First-principles data

## α-cristobalite SiO₂(101) with a single-silanol density of 4.9 nm⁻², band of the Si-O stretch of OH bonded to Si (mixed with the motion of the slab's own bonds; bend of OH bonded to Si; 2 modes per cell) at the reacting site after the step O-H* + SiH2I2 → O-SiH2I* + HI, 1.6 nm² cell
DFT-PBEsol results
remark: not checked against measurements; the product may have lower forms
IIR per cell (E ⊥ surface): 63 km/mol

## otherwise H-passivated Si(001)-(2×1) surface, band of the Si-H stretch of SiH2 bonded to Cl and Ge (2 modes per cell) at the reacting site after the step SiH2Cl2(g) → SiH2Cl* + Cl* (at neighbouring atoms of two dimers in one row (bare Ge and bare Ge)), 2.4 nm² cell
DFT-PBEsol results
remark: not checked against measurements; the product may have lower forms
IIR per cell (E ⊥ surface): 14 km/mol

## hydroxyl-terminated monoclinic HfO₂(-111) with 2.3 terminal and 2.3 bridged OH per nm², band of the antisymmetric C-H stretch of CH2 bonded to C and Zn (one mode per cell) at the reacting site after the step O-H* + ZnEt2 → O-ZnEt* + C2H6, 1.3 nm² cell
rev-vdW-DF2 results
remark: not checked against measurements; the product may have lower forms
IIR per cell (E ⊥ surface): 0.1 km/mol

## β-Si₃N₄(0001) surface terminated with 6.0 NH₂ and 6.0 NH per nm², band of the scissor of NH2 bonded to Si (one mode per cell) at the reacting site after the step N-H* + SiH3(NiPr2) → N-SiH3* + HNiPr2, 1.5 nm² cell
DFT-PBEsol results
remark: not checked against measurements; the product may have lower forms; rough, from few k-points
infrared band strength per cell, summed over the two in-plane axes: 7.5 km/mol